When tetragonal Ti₄Mn₃Cu (space group P4/mmm) is calculated with DFT-r2SCAN, the ε_2 at 3 eV excluding the intraband (Drude) term is 20 and the ε_2 at 5 eV excluding the intraband (Drude) term is 11. When rhombohedral YMgSc₄Se₈ (space group R3m) is calculated with r2SCAN+rVV10, the ε_2 at 3 eV excluding the intraband (Drude) term is 6.1 and the ε_2 at 5 eV excluding the intraband (Drude) term is 7.8. When ScZnAl (space group P63/mmc) is calculated with DFT-r2SCAN, the ε_2 at 3 eV excluding the intraband (Drude) term is 11 and the ε_2 at 5 eV excluding the intraband (Drude) term is 12. When orthorhombic ordered Zr₀.₅Ti₀.₅Rh (space group Cmcm) is calculated with DFT-r2SCAN, the ε_2 at 0.5 eV excluding the intraband (Drude) term is 49, the ε_2 at 0.75 eV excluding the intraband (Drude) term is 37, the ε_2 at 1 eV excluding the intraband (Drude) term is 35, the ε_2 at 1.25 eV excluding the intraband (Drude) term is 33, the ε_2 at 1.5 eV excluding the intraband (Drude) term is 28 and the ε_2 at 2 eV excluding the intraband (Drude) term is 22. We ran DFT-r2SCAN on hexagonal ScFe₄B (space group P6/mmm) and found that its ε_2 at 0.5 eV excluding the intraband (Drude) term is 56, its ε_2 at 0.75 eV excluding the intraband (Drude) term is 44, its ε_2 at 1 eV excluding the intraband (Drude) term is 42, its ε_2 at 1.25 eV excluding the intraband (Drude) term is 37, its ε_2 at 1.5 eV excluding the intraband (Drude) term is 29 and its ε_2 at 2 eV excluding the intraband (Drude) term is 24. When cubic La₄Pd₁₂Zn (space group Im3̄m) is calculated with DFT-r2SCAN, the ε_2 at 0.5 eV excluding the intraband (Drude) term is 20, the ε_2 at 0.75 eV excluding the intraband (Drude) term is 11, the ε_2 at 1 eV excluding the intraband (Drude) term is 14, the ε_2 at 1.25 eV excluding the intraband (Drude) term is 16, the ε_2 at 1.5 eV excluding the intraband (Drude) term is 22 and the ε_2 at 2 eV excluding the intraband (Drude) term is 18. When monoclinic Hf₃Pd₂Zn₄ (space group C2/m) is calculated with DFT-r2SCAN, the ε_2 at 0.5 eV excluding the intraband (Drude) term is 75, the ε_2 at 0.75 eV excluding the intraband (Drude) term is 48, the ε_2 at 1 eV excluding the intraband (Drude) term is 37, the ε_2 at 1.25 eV excluding the intraband (Drude) term is 31, the ε_2 at 1.5 eV excluding the intraband (Drude) term is 26 and the ε_2 at 2 eV excluding the intraband (Drude) term is 23. We ran DFT-r2SCAN on tetragonal Ti₂Mo₂Rh (space group I4/mmm) and found that its ε_2 at 3 eV excluding the intraband (Drude) term is 22 and its ε_2 at 5 eV excluding the intraband (Drude) term is 14. When Hg4Br (space group C2/m) is calculated with r2SCAN+rVV10, the ε_2 at 0.5 eV excluding the intraband (Drude) term is 0.18, the ε_2 at 0.75 eV excluding the intraband (Drude) term is 1.6, the ε_2 at 1 eV excluding the intraband (Drude) term is 5.5, the ε_2 at 1.25 eV excluding the intraband (Drude) term is 9.5, the ε_2 at 1.5 eV excluding the intraband (Drude) term is 14 and the ε_2 at 2 eV excluding the intraband (Drude) term is 11. We ran DFT-r2SCAN on monoclinic ordered CoSn₀.₅Ge₀.₅ (space group P2₁/c) and found that its ε_2 at 0.5 eV excluding the intraband (Drude) term is 37, its ε_2 at 0.75 eV excluding the intraband (Drude) term is 30, its ε_2 at 1 eV excluding the intraband (Drude) term is 26, its ε_2 at 1.25 eV excluding the intraband (Drude) term is 25, its ε_2 at 1.5 eV excluding the intraband (Drude) term is 22 and its ε_2 at 2 eV excluding the intraband (Drude) term is 15. We ran DFT-r2SCAN on cubic Zr₆In₂H (space group Fm3̄m) and found that its ε_2 at 0.5 eV excluding the intraband (Drude) term is 71, its ε_2 at 0.75 eV excluding the intraband (Drude) term is 61, its ε_2 at 1 eV excluding the intraband (Drude) term is 47, its ε_2 at 1.25 eV excluding the intraband (Drude) term is 38, its ε_2 at 1.5 eV excluding the intraband (Drude) term is 28 and its ε_2 at 2 eV excluding the intraband (Drude) term is 20. When orthorhombic Ca₃Al₈ (space group Immm) is calculated with DFT-r2SCAN, the ε_2 at 0.5 eV excluding the intraband (Drude) term is 46, the ε_2 at 0.75 eV excluding the intraband (Drude) term is 21, the ε_2 at 1 eV excluding the intraband (Drude) term is 16, the ε_2 at 1.25 eV excluding the intraband (Drude) term is 17, the ε_2 at 1.5 eV excluding the intraband (Drude) term is 25 and the ε_2 at 2 eV excluding the intraband (Drude) term is 22. We ran DFT-r2SCAN on monoclinic Sc₄GeAsS₂ (space group P2/m) and found that its ε_2 at 0.5 eV excluding the intraband (Drude) term is 3.3, its ε_2 at 0.75 eV excluding the intraband (Drude) term is 4.6, its ε_2 at 1 eV excluding the intraband (Drude) term is 6.4, its ε_2 at 1.25 eV excluding the intraband (Drude) term is 8.2, its ε_2 at 1.5 eV excluding the intraband (Drude) term is 9.7 and its ε_2 at 2 eV excluding the intraband (Drude) term is 12. We ran DFT-r2SCAN on orthorhombic MgNiB₄ (space group Cmmm) and found that its ε_2 at 0.5 eV excluding the intraband (Drude) term is 22, its ε_2 at 0.75 eV excluding the intraband (Drude) term is 16, its ε_2 at 1 eV excluding the intraband (Drude) term is 12, its ε_2 at 1.25 eV excluding the intraband (Drude) term is 10, its ε_2 at 1.5 eV excluding the intraband (Drude) term is 10 and its ε_2 at 2 eV excluding the intraband (Drude) term is 12. When trigonal Cs₃Hg₂CdBr₉ (space group P3̄m1) is calculated with r2SCAN+rVV10, the ε_2 at 0.5 eV excluding the intraband (Drude) term is 0.18, the ε_2 at 0.75 eV excluding the intraband (Drude) term is 0.18, the ε_2 at 1 eV excluding the intraband (Drude) term is 1.0, the ε_2 at 1.25 eV excluding the intraband (Drude) term is 1.3, the ε_2 at 1.5 eV excluding the intraband (Drude) term is 1.2 and the ε_2 at 2 eV excluding the intraband (Drude) term is 1.3. We ran DFT-r2SCAN on ScGeSi (space group Cmcm) and found that its ε_2 at 3 eV excluding the intraband (Drude) term is 16 and its ε_2 at 5 eV excluding the intraband (Drude) term is 10. When Ta3IrN (space group Cmcm) is calculated with DFT-r2SCAN, the ε_2 at 0.5 eV excluding the intraband (Drude) term is 72, the ε_2 at 0.75 eV excluding the intraband (Drude) term is 57, the ε_2 at 1 eV excluding the intraband (Drude) term is 40, the ε_2 at 1.25 eV excluding the intraband (Drude) term is 30, the ε_2 at 1.5 eV excluding the intraband (Drude) term is 32 and the ε_2 at 2 eV excluding the intraband (Drude) term is 24. When rhombohedral Sc₂SbS (space group R3̄m) is calculated with DFT-r2SCAN, the ε_2 at 0.5 eV excluding the intraband (Drude) term is 15, the ε_2 at 0.75 eV excluding the intraband (Drude) term is 12, the ε_2 at 1 eV excluding the intraband (Drude) term is 12, the ε_2 at 1.25 eV excluding the intraband (Drude) term is 17, the ε_2 at 1.5 eV excluding the intraband (Drude) term is 12 and the ε_2 at 2 eV excluding the intraband (Drude) term is 10. When orthorhombic Sc₃Cu₄Si₄ (space group Immm) is calculated with DFT-r2SCAN, the ε_2 at 3 eV excluding the intraband (Drude) term is 17 and the ε_2 at 5 eV excluding the intraband (Drude) term is 10. We ran DFT-r2SCAN on monoclinic HfIn (space group C2/m) and found that its ε_2 at 0.5 eV excluding the intraband (Drude) term is 35, its ε_2 at 0.75 eV excluding the intraband (Drude) term is 34, its ε_2 at 1 eV excluding the intraband (Drude) term is 43, its ε_2 at 1.25 eV excluding the intraband (Drude) term is 33, its ε_2 at 1.5 eV excluding the intraband (Drude) term is 25 and its ε_2 at 2 eV excluding the intraband (Drude) term is 24. When orthorhombic LiEu₂Ge₃ (space group Pnnm) is calculated with DFT-r2SCAN, the ε_2 at 3 eV excluding the intraband (Drude) term is 12 and the ε_2 at 5 eV excluding the intraband (Drude) term is 8.4. When orthorhombic La₂Ru₂Al (space group Cmce) is calculated with DFT-r2SCAN, the ε_2 at 0.5 eV excluding the intraband (Drude) term is 30, the ε_2 at 0.75 eV excluding the intraband (Drude) term is 33, the ε_2 at 1 eV excluding the intraband (Drude) term is 31, the ε_2 at 1.25 eV excluding the intraband (Drude) term is 27, the ε_2 at 1.5 eV excluding the intraband (Drude) term is 35 and the ε_2 at 2 eV excluding the intraband (Drude) term is 27. When hexagonal Ni₂BiTe (space group P6̄m2) is calculated with DFT-r2SCAN, the ε_2 at 3 eV excluding the intraband (Drude) term is 14 and the ε_2 at 5 eV excluding the intraband (Drude) term is 7.1. When orthorhombic ZrNiCu (space group Cmcm) is calculated with DFT-r2SCAN, the ε_2 at 3 eV excluding the intraband (Drude) term is 14 and the ε_2 at 5 eV excluding the intraband (Drude) term is 9.8. We ran DFT-r2SCAN on orthorhombic Ca₃Ni₃Al (space group Cmcm) and found that its ε_2 at 3 eV excluding the intraband (Drude) term is 9.2 and its ε_2 at 5 eV excluding the intraband (Drude) term is 2.8. We ran DFT-r2SCAN on cubic Ca₆Mg₂₃ (space group Fm3̄m) and found that its ε_2 at 0.5 eV excluding the intraband (Drude) term is 178, its ε_2 at 0.75 eV excluding the intraband (Drude) term is 80, its ε_2 at 1 eV excluding the intraband (Drude) term is 46, its ε_2 at 1.25 eV excluding the intraband (Drude) term is 29, its ε_2 at 1.5 eV excluding the intraband (Drude) term is 21 and its ε_2 at 2 eV excluding the intraband (Drude) term is 11. We ran DFT-r2SCAN on hexagonal NbNiSn (space group P6₃/mmc) and found that its ε_2 at 3 eV excluding the intraband (Drude) term is 17 and its ε_2 at 5 eV excluding the intraband (Drude) term is 12. When orthorhombic Y₃AuSe₂ (space group Immm) is calculated with r2SCAN+rVV10, the ε_2 at 0.5 eV excluding the intraband (Drude) term is 29, the ε_2 at 0.75 eV excluding the intraband (Drude) term is 16, the ε_2 at 1 eV excluding the intraband (Drude) term is 12, the ε_2 at 1.25 eV excluding the intraband (Drude) term is 9.4, the ε_2 at 1.5 eV excluding the intraband (Drude) term is 10 and the ε_2 at 2 eV excluding the intraband (Drude) term is 8.4. We ran DFT-r2SCAN on monoclinic La₃CuAl₃ (space group C2/m) and found that its ε_2 at 3 eV excluding the intraband (Drude) term is 12 and its ε_2 at 5 eV excluding the intraband (Drude) term is 6.7. We ran DFT-r2SCAN on monoclinic HfTa₄W (space group C2/m) and found that its ε_2 at 3 eV excluding the intraband (Drude) term is 16 and its ε_2 at 5 eV excluding the intraband (Drude) term is 16. When Zr2MnIr (space group P4/mmm) is calculated with DFT-r2SCAN, the ε_2 at 0.5 eV excluding the intraband (Drude) term is 38, the ε_2 at 0.75 eV excluding the intraband (Drude) term is 38, the ε_2 at 1 eV excluding the intraband (Drude) term is 36, the ε_2 at 1.25 eV excluding the intraband (Drude) term is 28, the ε_2 at 1.5 eV excluding the intraband (Drude) term is 24 and the ε_2 at 2 eV excluding the intraband (Drude) term is 19. When La2IrCu (space group P4/mmm) is calculated with DFT-r2SCAN, the ε_2 at 0.5 eV excluding the intraband (Drude) term is 48, the ε_2 at 0.75 eV excluding the intraband (Drude) term is 44, the ε_2 at 1 eV excluding the intraband (Drude) term is 22, the ε_2 at 1.25 eV excluding the intraband (Drude) term is 16, the ε_2 at 1.5 eV excluding the intraband (Drude) term is 12 and the ε_2 at 2 eV excluding the intraband (Drude) term is 20.